First-principles data

1. ordered Ga₂Al₂Ge₀.₅Si₀.₅Sb₂Te [P222, No. 16]: r2SCAN+rVV10 magnetic moment 0.0 μ_B/atom
2. MgGa₂GeP₄ [Pc, No. 7]: r2SCAN meta-GGA magnetic moment 0.0 μ_B/atom
3. CsNaCa4SiAs2 [P2/m]: r2SCAN meta-GGA magnetic moment 0.0 μ_B/atom
4. RbIrGe [P4/nmm, No. 129]: r2SCAN meta-GGA magnetic moment 0.0 μ_B/atom
5. Mg₂Sc₂O₅ [Pbam, No. 55]: r2SCAN meta-GGA magnetic moment 0.0 μ_B/atom
6. Sr₂MgSe₃ [Cmc2₁, No. 36]: r2SCAN+rVV10 magnetic moment 0.0 μ_B/atom
7. Cu₄TiSe₄ [I4̄2m, No. 121]: HSE06 hybrid DFT magnetic moment 0.0 μ_B/atom
8. BaLaPdAu [Pmmn, No. 59]: r2SCAN+rVV10 magnetic moment 0.0 μ_B/atom
9. CsPtGa₄Ge₂ [P4/mmm, No. 123]: r2SCAN+rVV10 magnetic moment 0.0 μ_B/atom
10. TlPb₃HfNb₃O₁₃ [R3, No. 146]: r2SCAN meta-GGA magnetic moment 0.0 μ_B/atom
11. antiperovskite Mg₃AsN: r2SCAN+rVV10 magnetic moment 0.0 μ_B/atom
12. AlCr₂VO₆ [R3, No. 146]: r2SCAN meta-GGA magnetic moment 0.0 μ_B/atom
13. Ba₇Ca₈SnO₁₆ [Pmc2₁, No. 26]: r2SCAN0 magnetic moment 0.0 μ_B/atom
14. Ca6Pd16Al7 [Fm-3m]: r2SCAN meta-GGA magnetic moment 0.0 μ_B/atom
15. HfRu₃Be₂Al₆ [P6/mmm, No. 191]: r2SCAN meta-GGA magnetic moment 0.0 μ_B/atom
16. chalcopyrite CuGaTe₂: HSE06 hybrid DFT magnetic moment 0.0 μ_B/atom
17. Y₂MgAl [Fm3̄m, No. 225]: r2SCAN meta-GGA magnetic moment 0.0 μ_B/atom
18. Au2InTe6 [P-31m]: r2SCAN meta-GGA magnetic moment 0.0 μ_B/atom
19. NiBe₃ [Fm3̄m, No. 225]: r2SCAN meta-GGA magnetic moment 0.0 μ_B/atom
20. La2Zr3N6 [C2/m]: r2SCAN meta-GGA magnetic moment 0.0 μ_B/atom
21. Na7Be8MnSiO4(AsO4)7 [I-4]: r2SCAN meta-GGA (remark: the magnetic order is undecided) magnetic moment 0.1 μ_B/atom
22. K₃Sc₃PoSe₅ [P2₁/m, No. 11]: r2SCAN meta-GGA magnetic moment 0.0 μ_B/atom
23. BaCu₂O₄ [Imma, No. 74]: r2SCAN+U magnetic moment 0.0 μ_B/atom
24. pseudobrookite-type Sc₂TiO₅: r2SCAN meta-GGA magnetic moment 0.0 μ_B/atom
25. Cs₄HfSeS₃ [P4̄3n, No. 218]: r2SCAN+rVV10 magnetic moment 0.0 μ_B/atom
26. PbCdBr₄ [I4₁/a, No. 88]: optB86b-vdW magnetic moment 0.0 μ_B/atom
27. Pt₂Nb₁₄N₁₃ [P3m1, No. 156]: r2SCAN meta-GGA (remark: the magnetic order is undecided) magnetic moment 0.0 μ_B/atom
28. AgNbO₃ [R3c, No. 161]: r2SCAN meta-GGA magnetic moment 0.0 μ_B/atom
29. Ti₅Re₄Hg₃ [P4/mmm, No. 123]: r2SCAN+rVV10 magnetic moment 0.0 μ_B/atom
30. marcasite FeS₂: r2SCAN meta-GGA magnetic moment 0.0 μ_B/atom
31. TaRhGe [F4̄3m, No. 216]: r2SCAN meta-GGA magnetic moment 0.0 μ_B/atom
32. SrCu₄As₂ [R3̄m, No. 166]: r2SCAN meta-GGA magnetic moment 0.0 μ_B/atom